With DD-PBE0 on HSE06 geometries, we obtain for Cd on Ga's site next to Mn on Ga's site in wurtzite GaN in P63mc (charge 0, spin 3/2, about Cs symmetry, nucleus: Ga with 4 N at 1.94 to 1.95 Å, 3.22 Å from the atom with the most spin, mean of 2 alike) a ⁶⁹Ga quadrupole coupling constant of 4.15 MHz and a Voronoi spin population of the atom of 0.013 electrons. With DFT-HSE06, we obtain for Zn on Ga's site next to interstitial H in β-Ga2O3 in C2/m (charge +1, spin 1/2, on the Ga site with 4 O at a mean 1.84 Å, about C1 symmetry, nucleus: Ga with 4 O at 1.81 to 1.86 Å, 3.3 Å from the atom with the most spin) a ⁶⁹Ga quadrupole coupling constant of -25.4 MHz, an EFG asymmetry parameter η of 0.35, a Voronoi spin population of the atom of -0.002 electrons, a net s-electron spin within the atom's projector augmented-wave sphere of -0.002 electrons, a p contribution to the site's PAW-sphere spin magnetisation of -0.002 electrons and a d contribution to the site's PAW-sphere spin magnetisation of 0.001 electrons.